At the transition-state theory on ωB97M-V//r2SCAN+rVV10 level, the reaction O-[C3H9Si]* + ZrCp(NMe2)3 → O-Zr(C5H5)(NMe2)2* + [C3H9Si]NMe2 (ZrCp(NMe2)3 = (cyclopentadienyl)tris(dimethylamido)zirconium) at a full inhibitor layer of (dimethylamino)trimethylsilane (bound by SiMe3(NMe2) + H* → SiC3H9* + C2H7N; 2.5 per nm²), less one molecule per cell, on a-HfO$_2$ (6.7 OH/nm²) (1.19 nm² cell, gas at 10 Pa) (remark: not checked against measurements; from a constrained structure, not a true saddle; one patch of a glass that a learned potential made; with estimated vibrations) shows a log10 of the net turnover frequency in s⁻¹ at 150 °C, neglecting competing reactions of -11.9, a log10 of the net turnover frequency in s⁻¹ at 250 °C, neglecting competing reactions of -10.8 and a log10 of the net turnover frequency in s⁻¹ at 350 °C, neglecting competing reactions of -10.0.